When interstitial H near the interface of SiO2 on Si(001) (model 2) (1.2 Å into the Si from interface 1, bonded to 2 Si at charge +1, bonded to 1 O at charge -1) is calculated with HSE (remark: one site in one model; the H stays a proton, with its electrons on the stack's own atoms; this method missed its lab check; includes rebonding), the defect level for the vertical transition from charge 0 to -1, measured from the silicon valence band edge is 1.33 eV, the Franck-Condon relaxation energy in charge state -1 after the vertical transition from 0 is 0.50 eV, the defect level for the vertical transition from charge -1 to 0, measured from the silicon valence band edge is 0.37 eV, the Franck-Condon relaxation energy in charge state 0 after the vertical transition from -1 is 0.46 eV and the configuration coordinate displacement ΔQ for the 0/-1 transition is 8.1 amu^½ Å.